Calculated properties

At the r²SCAN level, Sr2InAsO6 [P21/c] shows a volume of 12.3 Å^3/atom.
According to r²SCAN+rVV10, PbSnP4N8 [#7] has an E_f of -0.52 eV per atom.